First-principles data

harmonic transition-state theory on r²SCAN+rVV10//rev-vdW-DF2 run on bond cleavage in CHNH2* yielding CHNH* and H* on the Mo/N-terminated (001) facet of β-phase Mo2N (remark: the same calculation in rev-vdW-DF2 missed its lab check on barriers) finished: log10 of the forward rate constant in s⁻¹ (200 °C) = 5.9, log10 of the forward rate constant in s⁻¹ (300 °C) = 7.1, log10 of the forward rate constant in s⁻¹ (400 °C) = 8.0, log10 of the backward rate constant in s⁻¹ (300 °C, per site at unit coverages) = 0.1
harmonic transition-state theory on r²SCAN+rVV10//rev-vdW-DF2 run on side-chain bond scission in cyclo[C(C(C)(CH))CHCHC(CH2)CHCH]* to form cyclo[C(C(C)2)CHCHC(CH2)CHCH]* and H* on Ru(0001) (remark: the same calculation in rev-vdW-DF2 missed its lab check on barriers) finished: log10 of the forward rate constant in s⁻¹ (200 °C) = 9.3, log10 of the forward rate constant in s⁻¹ (300 °C) = 10.0, log10 of the forward rate constant in s⁻¹ (400 °C) = 10.5, log10 of the backward rate constant in s⁻¹ (300 °C, per site at unit coverages) = 7.8
harmonic transition-state theory on optB88-vdW//rev-vdW-DF2 run on CO2(a) → CO(a) + O(a) on IrAl(110)-Al/Ir (remark: the same calculation in rev-vdW-DF2 missed its lab check on barriers) finished: log10 of the forward rate constant in s⁻¹ (200 °C) = 11.4, log10 of the forward rate constant in s⁻¹ (300 °C) = 11.8, log10 of the forward rate constant in s⁻¹ (400 °C) = 12.1, log10 of the backward rate constant in s⁻¹ (300 °C, per site at unit coverages) = -1.1, log10 of the reaction probability per collision from the gas (300 °C) = -0.5
harmonic transition-state theory on r²SCAN+rVV10//rev-vdW-DF2 run on elementary step SiClF* → SiF* + Cl* on the Si-terminated (011) surface of PtSi (axes b < a < c) (remark: the same calculation in rev-vdW-DF2 missed its lab check on barriers) finished: log10 of the forward rate constant in s⁻¹ (200 °C) = 7.2, log10 of the forward rate constant in s⁻¹ (300 °C) = 8.1, log10 of the forward rate constant in s⁻¹ (400 °C) = 8.8, log10 of the backward rate constant in s⁻¹ (300 °C, per site at unit coverages) = 3.9
harmonic transition-state theory on optB88-vdW//rev-vdW-DF2 run on reaction Rh(CH3C(O)CHC(CH2)O)(acac)2* → Rh(acac)2* + CH3C(O)CHC(CH2)O* on Rh(111), acac: acetylacetonate (remark: the same calculation in rev-vdW-DF2 missed its lab check on barriers) finished: log10 of the forward rate constant in s⁻¹ (200 °C) = 5.0, log10 of the forward rate constant in s⁻¹ (300 °C) = 6.6, log10 of the forward rate constant in s⁻¹ (400 °C) = 7.8, log10 of the backward rate constant in s⁻¹ (300 °C, per site at unit coverages) = 2.9
harmonic transition-state theory on RPBE//rev-vdW-DF2 run on surface reaction CHNH2_ads → CHNH_ads + H_ads on single-crystal Cu(111) finished: log10 of the forward rate constant in s⁻¹ (200 °C) = 2.9, log10 of the forward rate constant in s⁻¹ (300 °C) = 4.7, log10 of the forward rate constant in s⁻¹ (400 °C) = 6.0, log10 of the backward rate constant in s⁻¹ (300 °C, per site at unit coverages) = 6.5
harmonic transition-state theory on rev-vdW-DF2 run on splitting of chemisorbed CH3CH(CH3)NH into adsorbed CH3CH(CH3)N and a hydrogen adatom on Al-terminated θ-CuAl2(001) (remark: this method missed its lab check on barriers) finished: log10 of the forward rate constant in s⁻¹ (200 °C) = 2.2, log10 of the forward rate constant in s⁻¹ (300 °C) = 4.1, log10 of the forward rate constant in s⁻¹ (400 °C) = 5.5, log10 of the backward rate constant in s⁻¹ (300 °C, per site at unit coverages) = 1.1
harmonic transition-state theory on r²SCAN+rVV10//rev-vdW-DF2 run on reaction Ti(Cp)* → Ti* + (Cp)* on Si-terminated C49-TiSi2(021) (axes a < c < b) (remark: the same calculation in rev-vdW-DF2 missed its lab check on barriers; no saddle, and the path may rise further) finished: log10 of the forward rate constant in s⁻¹ (200 °C) = -13.1, log10 of the forward rate constant in s⁻¹ (300 °C) = -8.6, log10 of the forward rate constant in s⁻¹ (400 °C) = -5.4, log10 of the backward rate constant in s⁻¹ (300 °C, per site at unit coverages) = 9.2
harmonic transition-state theory on optB88-vdW//rev-vdW-DF2 run on conversion of adsorbed Mo(CH2CHCH2) and adsorbed oxygen into adsorbed Mo(CH2CHCH) and adsorbed OH on Mo(110) (remark: the same calculation in rev-vdW-DF2 missed its lab check on barriers) finished: log10 of the forward rate constant in s⁻¹ (200 °C, per site at unit coverages) = 0.2, log10 of the forward rate constant in s⁻¹ (300 °C, per site at unit coverages) = 2.5, log10 of the forward rate constant in s⁻¹ (400 °C, per site at unit coverages) = 4.0, log10 of the backward rate constant in s⁻¹ (300 °C, per site at unit coverages) = 10.0
harmonic transition-state theory on rev-vdW-DF2 run on the reaction cyclo[CH2CH2CHCHCH]* → CpH* + H* on Al/Co-terminated CoAl(110) (remark: this method missed its lab check on barriers) finished: log10 of the forward rate constant in s⁻¹ (200 °C) = 9.4, log10 of the forward rate constant in s⁻¹ (300 °C) = 9.9, log10 of the forward rate constant in s⁻¹ (400 °C) = 10.3, log10 of the backward rate constant in s⁻¹ (300 °C, per site at unit coverages) = 3.0
harmonic transition-state theory on r²SCAN+rVV10//rev-vdW-DF2 run on the reaction TiBr* → Ti* + Br* on N/Ti-terminated TiN(100) (remark: the same calculation in rev-vdW-DF2 missed its lab check on barriers) finished: log10 of the forward rate constant in s⁻¹ (200 °C) = -0.5, log10 of the forward rate constant in s⁻¹ (300 °C) = 1.9, log10 of the forward rate constant in s⁻¹ (400 °C) = 3.6, log10 of the backward rate constant in s⁻¹ (300 °C, per site at unit coverages) = 13.1
harmonic transition-state theory on r²SCAN+rVV10//rev-vdW-DF2 run on elementary step *IrCl3 + *H → *IrCl2 + *HCl on the Si-terminated (011) surface of IrSi (b < a < c setting) (remark: the same calculation in rev-vdW-DF2 missed its lab check on barriers; a bond is so stretched that an adsorbate may be little more than its pieces; a lower path, on which other bonds change too, may exist) finished: log10 of the forward rate constant in s⁻¹ (200 °C, per site at unit coverages) = 1.0, log10 of the forward rate constant in s⁻¹ (300 °C, per site at unit coverages) = 3.2, log10 of the forward rate constant in s⁻¹ (400 °C, per site at unit coverages) = 4.8
harmonic transition-state theory on optB88-vdW//rev-vdW-DF2 run on the reaction Co(CH3C(O)CHC(CH2)O)(acac)* → Co(acac)* + CH3C(O)CHC(CH2)O* on Co(0001), acac: acetylacetonate (remark: the same calculation in rev-vdW-DF2 missed its lab check on barriers; no saddle, and the path may rise further) finished: log10 of the forward rate constant in s⁻¹ (200 °C) = 5.0, log10 of the forward rate constant in s⁻¹ (300 °C) = 6.5, log10 of the forward rate constant in s⁻¹ (400 °C) = 7.5, log10 of the backward rate constant in s⁻¹ (300 °C, per site at unit coverages) = 10.0
harmonic transition-state theory on rev-vdW-DF2 run on the reaction SiCl2I2* → SiCl2I* + I* on Si-terminated NiSi2(111) (remark: this method missed its lab check on barriers) finished: log10 of the forward rate constant in s⁻¹ (200 °C) = 8.9, log10 of the forward rate constant in s⁻¹ (300 °C) = 9.6, log10 of the forward rate constant in s⁻¹ (400 °C) = 10.0, log10 of the backward rate constant in s⁻¹ (300 °C, per site at unit coverages) = -1.4, log10 of the reaction probability per collision from the gas (300 °C) = -2.9
harmonic transition-state theory on rev-vdW-DF2 run on the reaction Ni(dmap)* → Ni(CH3N(CH3)CH2C(CH3)O)* + H* on Ni-terminated δ-Ni2Si(100) (axes b < a < c), dmap: 1-dimethylamino-2-propoxide (remark: this method missed its lab check on barriers) finished: log10 of the forward rate constant in s⁻¹ (200 °C) = 6.6, log10 of the forward rate constant in s⁻¹ (300 °C) = 7.9, log10 of the forward rate constant in s⁻¹ (400 °C) = 8.8, log10 of the backward rate constant in s⁻¹ (300 °C, per site at unit coverages) = 9.0
harmonic transition-state theory on rev-vdW-DF2 run on cleavage of hydrogen from surface-bound CH3N, with CH2N and H both staying adsorbed, on CoSi2(111) terminated by silicon (remark: this method missed its lab check on barriers) finished: log10 of the forward rate constant in s⁻¹ (200 °C) = 6.2, log10 of the forward rate constant in s⁻¹ (300 °C) = 7.3, log10 of the forward rate constant in s⁻¹ (400 °C) = 8.0, log10 of the backward rate constant in s⁻¹ (300 °C, per site at unit coverages) = 5.5
harmonic transition-state theory on r²SCAN+rVV10//rev-vdW-DF2 run on CH2CHCC(a) → CHCHCC(a) + H(a) on RhAl(110)-Al/Rh (remark: the same calculation in rev-vdW-DF2 missed its lab check on barriers) finished: log10 of the forward rate constant in s⁻¹ (200 °C) = 8.6, log10 of the forward rate constant in s⁻¹ (300 °C) = 9.2, log10 of the forward rate constant in s⁻¹ (400 °C) = 9.7, log10 of the backward rate constant in s⁻¹ (300 °C, per site at unit coverages) = 7.5
harmonic transition-state theory on RPBE//rev-vdW-DF2 run on the reaction WO(OH)* → WO2* + H* on Si-terminated tetragonal WSi2(112) finished: log10 of the forward rate constant in s⁻¹ (200 °C) = 3.8, log10 of the forward rate constant in s⁻¹ (300 °C) = 5.3, log10 of the forward rate constant in s⁻¹ (400 °C) = 6.3
harmonic transition-state theory on optB88-vdW//rev-vdW-DF2 run on the reaction Ir(EtCp)(cod)* → Ir(cyclo[C(CHCH3)CHCHCHCH])(cod)* + H* on Ir(111) precovered with 3.7 NH per nm², 1.61 nm² cell, cod: 1,5-cyclooctadiene (remark: the same calculation in rev-vdW-DF2 missed its lab check on clean surfaces' barriers; the search may have missed a lower arrangement of the layer; may be too fast, as any rise to the separated fragments isn't counted) finished: log10 of the forward rate constant in s⁻¹ (200 °C) = 2.1, log10 of the forward rate constant in s⁻¹ (300 °C) = 4.0, log10 of the forward rate constant in s⁻¹ (400 °C) = 5.4
harmonic transition-state theory on r²SCAN+rVV10//rev-vdW-DF2 run on the reaction CH3C(CH3)NCH* → CH3C(CH3)NC* + H* on Ni/Si-terminated NiSi(111) (remark: the same calculation in rev-vdW-DF2 missed its lab check on barriers) finished: log10 of the forward rate constant in s⁻¹ (200 °C) = 1.0, log10 of the forward rate constant in s⁻¹ (300 °C) = 3.0, log10 of the forward rate constant in s⁻¹ (400 °C) = 4.4, log10 of the backward rate constant in s⁻¹ (300 °C, per site at unit coverages) = 2.4
harmonic transition-state theory on r²SCAN+rVV10//rev-vdW-DF2 run on the reaction CHCHC(O)CHCCHC* → CCHCCHCO* + C2H2* on Ni(111) (remark: the same calculation in rev-vdW-DF2 missed its lab check on barriers) finished: log10 of the forward rate constant in s⁻¹ (200 °C) = 6.5, log10 of the forward rate constant in s⁻¹ (300 °C) = 7.7, log10 of the forward rate constant in s⁻¹ (400 °C) = 8.5, log10 of the backward rate constant in s⁻¹ (300 °C, per site at unit coverages) = 3.9
harmonic transition-state theory on optB88-vdW//rev-vdW-DF2 run on the reaction Al(N(CH3)2)(EtCp)* → Al(N(CH3)2)* + (EtCp)* on Al-terminated RuAl(100) (remark: the same calculation in rev-vdW-DF2 missed its lab check on barriers) finished: log10 of the forward rate constant in s⁻¹ (200 °C) = 6.4, log10 of the forward rate constant in s⁻¹ (300 °C) = 7.5, log10 of the forward rate constant in s⁻¹ (400 °C) = 8.3, log10 of the backward rate constant in s⁻¹ (300 °C, per site at unit coverages) = 7.9
harmonic transition-state theory on RPBE//rev-vdW-DF2 run on dissociation of star-shaped C4* into CCC* and C* on Si-terminated TaSi2(10-12), star-C4: three bare carbon atoms around a fourth (remark: the surface itself rearranges) finished: log10 of the forward rate constant in s⁻¹ (200 °C) = 4.2, log10 of the forward rate constant in s⁻¹ (300 °C) = 5.8, log10 of the forward rate constant in s⁻¹ (400 °C) = 7.0
harmonic transition-state theory on r²SCAN+rVV10//rev-vdW-DF2 run on the reaction HCN* → CN* + H* on Si-terminated hexagonal MoSi2(10-11) (remark: the same calculation in rev-vdW-DF2 missed its lab check on barriers; the surface itself rearranges; no saddle, as the path falls straight to the products) finished: log10 of the forward rate constant in s⁻¹ (200 °C) = 2.1, log10 of the forward rate constant in s⁻¹ (300 °C) = 4.4, log10 of the forward rate constant in s⁻¹ (400 °C) = 6.0, log10 of the backward rate constant in s⁻¹ (300 °C, per site at unit coverages) = 5.0, log10 of the reaction probability per collision from the gas (300 °C) = 0.0